Calculated properties

Compound, Space group, Theory, Maximum ρλ over the transport axes [×10⁻¹⁶ Ω m²]
Sr4Pd3Zn, Pmm2, DFT (r2SCAN), 40.2
Y3Pd7Au2, R-3m, DFT (r2SCAN), 27.0
BaZnSn4, Cmcm, DFT (r2SCAN), 69.9
CuAu5Si, P4/mmm, DFT (r2SCAN), 11.0
ScHf3Sn2C2, P3m1, DFT (r2SCAN), 31.1
Hf4WIn3, P4/mmm, DFT (r2SCAN), 101
La2Pt6AlGe, C2/m, DFT (r2SCAN), 37.9
La3Ni2Pd2Ge4, Immm, DFT (r2SCAN), 34.0